Task: estimate the Meep, on r²SCAN result for orthorhombic barium bismuth oxide (Ba₄Bi₃O₁₁) [Amm2, #38].
Answer: WGP extinction ratio at 365 nm 5.5 dB and wire-grid polarizer transmittance at 365 nm 80 %

Task: estimate the phonons at Γ and the response to a field (r²SCAN) result for LaGaSe2 [R-3m] (temperature: 600, bands: hse06, carriers: holes, doping: 19).
Answer: relative permittivity εr (static, AMSET input) 34.7 and effective PO phonon energy ħω_PO 18 meV

Task: estimate the BSE on r²SCAN result for cubic antimony(III) sulfide (Sb₂S₃) [Fd-3m, #227].
Answer: linear dichroism at the S 1s absorption edge 0.00 Mb and E_CBM − E_peak for the first S K-edge XANES peak (BSE) -0.1 eV

Task: estimate the r²SCAN, with independent particles result for orthorhombic tantalum niobium rhenium boride (TaNbReB₄) [Imm2, #44].
Answer: k (film, λ = 365 nm) 2.47 and film n at 365 nm 2.56

Task: estimate the r2SCAN result for orthorhombic palladium zinc phosphide (Pd₅Zn₂P) [Pbam, #55].
Answer: computed bandgap energy 0.00 eV

Task: estimate the HSE06 result for SrCuAs [P63/mmc].
Answer: computed bandgap energy 0.70 eV

Task: estimate the derived from AMSET without the carriers' screening of phonons (r²SCAN's bands fitted to HSE06's, with spin-orbit coupling), and from the phonons' Boltzmann equation (r²SCAN+rVV10) result for HgCd4Te5 [R3m].
Answer: peak dimensionless figure of merit for electron carriers at 300 K with the calculated phonon thermal conductivity κph 0.0634

Q: What does Boltzmann equation in r²SCAN+U give for tetragonal Mn₃O₂F₄ [P4₂/mnm, #136] (remark: without scattering by spins)?
A: The lattice thermal conductivity anisotropy κ_max/κ_min at 300 K (r2SCAN+U) is 1.73, the smallest eigenvalue of the κ_lat tensor (r2SCAN+U, T = 300 K) is 6.55 W m-1 K-1 and the orientation-averaged phonon thermal conductivity at T = 300 K from r²SCAN+U Boltzmann transport calculations is 8.15 W m-1 K-1.

Q: What does r²SCAN+U, with HSE06's ε∞ give for Sr4V4O11 [Pm]?
A: The highest zone-centre vibrational frequency including the LO shift is 790 cm⁻¹ and the static birefringence Δn(0) is 2.00.

Q: What does r²SCAN+rVV10 give for tetragonal In₄AsSe₃ [I4/mmm, #139]?
A: The E_form is -0.50 eV atom⁻¹.

Q: What does Meep, on r²SCAN+rVV10 give for monoclinic titanium niobium carbide (TiNb₂C₃) [C2/m, #12]?
A: The WGP extinction ratio at 248 nm is 34.8 dB and the wire-grid polarizer transmittance at 248 nm is 44 %.

Task: estimate the r²SCAN+U result for orthorhombic copper magnesium oxide (Cu₂MgO₃) [Pmmn, #59].
Answer: bulk elastic modulus 112 GPa